La6OPd2 [P21/c, #14] by r²SCAN → occupation n_2p per O atom 4.8, DOS-weighted average of E − E_F over occupied O 2p states -5.04 eV
AgAu2MgSr [I-4m2, #119] by r²SCAN → occupation n_4d per Ag atom 9.9, DOS-weighted average of E − E_F over occupied Ag 4d states -4.85 eV, occupation n_5d per Au atom 9.8, DOS-weighted average of E − E_F over occupied Au 5d states -4.72 eV
BaGa5Pt3 [Cmcm, #63] by r²SCAN → occupation n_5p per Ba atom 6.0, DOS-weighted average of E − E_F over occupied Ba 5p states -13.55 eV, occupation n_5d per Pt atom 9.0, DOS-weighted average of E − E_F over occupied Pt 5d states -3.72 eV, occupation n_4s per Ga atom 1.1, DOS-weighted average of E − E_F over occupied Ga 4s states -6.86 eV
Nb3S6Y [P63/mcm, #193] by r²SCAN → occupation n_4d per Y atom 1.7, occupation n_4d per Nb atom 4.2, occupation n_3p per S atom 4.5, centre of gravity of the occupied S 3p states with respect to the top of the valence band -4.37 eV
NaBaCrH6 [F-43m] by r²SCAN → occupation n_5p per Ba atom 6.0, centre of gravity of the occupied Ba 5p states with respect to the top of the valence band -11.24 eV, occupation n_3d per Cr atom 4.9, centre of gravity of the occupied Cr 3d states with respect to the top of the valence band -0.66 eV, occupation n_1s per H atom 1.4, centre of gravity of the occupied H 1s states with respect to the top of the valence band -1.58 eV
Cu4Ge3SbSr2 [P-4m2, #115] by r²SCAN → occupation n_3d per Cu atom 9.7, DOS-weighted average of E − E_F over occupied Cu 3d states -3.27 eV, occupation n_4s per Ge atom 1.7, DOS-weighted average of E − E_F over occupied Ge 4s states -8.40 eV, occupation n_4p per Ge atom 3.5, DOS-weighted average of E − E_F over occupied Ge 4p states -2.73 eV
C9H12N2O4 [Cc, #9] by r2SCAN+rVV10 → occupation n_2p per C atom 2.6, centre of gravity of the occupied C 2p states with respect to the top of the valence band -4.39 eV, occupation n_1s per H atom 0.7, centre of gravity of the occupied H 1s states with respect to the top of the valence band -5.93 eV, occupation n_2p per O atom 4.7, centre of gravity of the occupied O 2p states with respect to the top of the valence band -3.06 eV
CoPt5 [C2/m] by r²SCAN → occupation n_3d per Co atom 7.6, DOS-weighted average of E − E_F over occupied Co 3d states -2.81 eV, occupation n_5d per Pt atom 9.0, DOS-weighted average of E − E_F over occupied Pt 5d states -3.50 eV
PuHgInSb [Pmmm] by r2SCAN+rVV10 → occupation n_5s per In atom 1.3, DOS-weighted average of E − E_F over occupied In 5s states -5.30 eV, occupation n_5p per In atom 1.9, DOS-weighted average of E − E_F over occupied In 5p states -3.28 eV, occupation n_5s per Sb atom 1.5, DOS-weighted average of E − E_F over occupied Sb 5s states -9.40 eV
Al3RuY3 [C2/m, #12] by r²SCAN → occupation n_4d per Y atom 2.0, DOS-weighted average of E − E_F over occupied Y 4d states -1.75 eV, occupation n_4d per Ru atom 7.6, DOS-weighted average of E − E_F over occupied Ru 4d states -2.09 eV, occupation n_3p per Al atom 2.2, DOS-weighted average of E − E_F over occupied Al 3p states -2.16 eV
Nb4Ta5Ti [P4/mmm, #123] by r²SCAN → occupation n_3d per Ti atom 2.8, DOS-weighted average of E − E_F over occupied Ti 3d states -1.22 eV, occupation n_5d per Ta atom 4.0, DOS-weighted average of E − E_F over occupied Ta 5d states -1.63 eV, occupation n_4d per Nb atom 4.3, DOS-weighted average of E − E_F over occupied Nb 4d states -1.72 eV
Bi3Ga3La10 [P-62m, #189] by r²SCAN → occupation n_5d per La atom 2.1, DOS-weighted average of E − E_F over occupied La 5d states -1.37 eV, occupation n_4f per La atom 0.1, DOS-weighted average of E − E_F over occupied La 4f states -1.03 eV, occupation n_4s per Ga atom 1.2, DOS-weighted average of E − E_F over occupied Ga 4s states -5.55 eV
Ca5Ge3O11 [P-1, #2] by r²SCAN → occupation n_4s per Ge atom 0.5, centre of gravity of the occupied Ge 4s states with respect to the top of the valence band -6.39 eV, occupation n_4p per Ge atom 1.0, centre of gravity of the occupied Ge 4p states with respect to the top of the valence band -3.48 eV, occupation n_2p per O atom 5.2, centre of gravity of the occupied O 2p states with respect to the top of the valence band -1.85 eV
Au5Y2Zn3 [Cmc21, #36] by r²SCAN → occupation n_4d per Y atom 2.3, DOS-weighted average of E − E_F over occupied Y 4d states -2.88 eV, occupation n_5d per Au atom 9.7, DOS-weighted average of E − E_F over occupied Au 5d states -4.96 eV, occupation n_3d per Zn atom 10, DOS-weighted average of E − E_F over occupied Zn 3d states -7.64 eV
AgLaO12P4 [P21/c, #14] by r²SCAN → occupation n_3p per P atom 1.1, centre of gravity of the occupied P 3p states with respect to the top of the valence band -6.44 eV, occupation n_2p per O atom 4.9, centre of gravity of the occupied O 2p states with respect to the top of the valence band -3.74 eV
Ga2Rh2Y [P4/nmm, #129] by r²SCAN → occupation n_4p per Ga atom 2.1, DOS-weighted average of E − E_F over occupied Ga 4p states -3.17 eV
BiSbTe3 [R3m, #160] by r2SCAN+rVV10 → occupation n_5s per Te atom 1.9, centre of gravity of the occupied Te 5s states with respect to the top of the valence band -11.08 eV, occupation n_5p per Te atom 4.3, centre of gravity of the occupied Te 5p states with respect to the top of the valence band -2.57 eV
Ag2CuO4Pt [P2/m, #10] by r2SCAN+U → occupation n_2p per O atom 5.0, centre of gravity of the occupied O 2p states with respect to the top of the valence band -4.43 eV
Ga3Ge6Ni13 [P3121, #152] by r²SCAN → occupation n_3d per Ni atom 8.9, DOS-weighted average of E − E_F over occupied Ni 3d states -2.23 eV, occupation n_4s per Ga atom 1.2, DOS-weighted average of E − E_F over occupied Ga 4s states -7.44 eV, occupation n_4p per Ga atom 2.4, DOS-weighted average of E − E_F over occupied Ga 4p states -4.58 eV
Cl2I3Na2Rb3 [I4/mmm, #139] by r2SCAN+rVV10 → occupation n_4p per Rb atom 6.0, centre of gravity of the occupied Rb 4p states with respect to the top of the valence band -9.40 eV, occupation n_5p per I atom 5.7, centre of gravity of the occupied I 5p states with respect to the top of the valence band -0.42 eV, occupation n_3p per Cl atom 5.8, centre of gravity of the occupied Cl 3p states with respect to the top of the valence band -2.07 eV
MnIn2GeO6 [R3] by r2SCAN+U → occupation n_4s per Ge atom 0.6, centre of gravity of the occupied Ge 4s states with respect to the top of the valence band -8.41 eV, occupation n_4p per Ge atom 0.9, centre of gravity of the occupied Ge 4p states with respect to the top of the valence band -5.34 eV, occupation n_2p per O atom 5.0, centre of gravity of the occupied O 2p states with respect to the top of the valence band -3.48 eV
Ca3Ni8Pt [R-3m] by r²SCAN → occupation n_3d per Ni atom 8.9, DOS-weighted average of E − E_F over occupied Ni 3d states -1.80 eV, occupation n_5d per Pt atom 9.3, DOS-weighted average of E − E_F over occupied Pt 5d states -3.59 eV
C16H22N8NiO10 [P-1] by r2SCAN+rVV10 → occupation n_3d per Ni atom 8.2, centre of gravity of the occupied Ni 3d states with respect to the top of the valence band -1.06 eV, occupation n_2p per C atom 2.6, centre of gravity of the occupied C 2p states with respect to the top of the valence band -4.96 eV, occupation n_2p per O atom 4.9, centre of gravity of the occupied O 2p states with respect to the top of the valence band -4.01 eV
Bi2Pd3O8 [C2/m] by r²SCAN → occupation n_6s per Bi atom 1.8, centre of gravity of the occupied Bi 6s states with respect to the top of the valence band -9.41 eV, occupation n_6p per Bi atom 1.3, centre of gravity of the occupied Bi 6p states with respect to the top of the valence band -4.80 eV, occupation n_4d per Pd atom 8.1, centre of gravity of the occupied Pd 4d states with respect to the top of the valence band -3.93 eV